Calculated properties

Formula  Symmetry  Case  Method  Remark  Result  observed
AgCuHgSiSe4  I-4  Hg on Ag's site  DFT-HSE06  further charges may be stable  transition level above valence band (+1/0) 0.85 eV; transition level below conduction band (+1/0) 0.00 eV  -
4H-SiC  -  vanadium-on-Si substitution paired with a Sc-on-Si substitution  DFT-HSE06  shallow levels aren't counted  highest stable charge 1 e; lowest stable charge -2 e  -
InGaZnO4  P2/m  N on O's site next to a vacancy of O, an ordered alloy  DFT-HSE06  -  binding energy (positive if they attract) (N_O(0) + v_O(+2) → N_O–v_O(+2)) -0.05 eV; binding energy (positive if they attract) (N_O(-1) + v_O(+2) → N_O–v_O(+1)) 1.04 eV; binding energy (positive if they attract) (N_O(-1) + v_O(0) → N_O–v_O(-1)) 0.37 eV  -
Zr2TaC2(010)  C2/c, #15  Zr termination above ZrC2  DFT-r2SCAN  -  surface energy 2.66 J/m2  -
Y6AuS5  C2/m  (131) surface, ending in Y6AuS5 over Y6AuS5  DFT-r2SCAN  -  work function 2.66 eV  -
HfTi3O8  P-1  F on O's site, site 2i at 0.42 0.63 0.65  DFT-HSE06  further charges may be stable  transition level above valence band (+1/0) 3.25 eV; transition level below conduction band (+1/0) 0.81 eV  -
Mg2HgZnS4  I-42m, #121  Al(Mg), at the chemical potential limit most favorable to the defect  r2SCAN with HSE06 band edges  further charges may be stable  formation energy with Fermi level in mid gap -0.25 eV  -
BaSe(211)  Pm-3m, #221  BaSe termination above BaSe, from the bulk band edges  r2SCAN+rVV10  -  electron affinity 2.61 eV  BaSe (cubic, Fm-3m): electron affinity = 0.95 eV (298 K)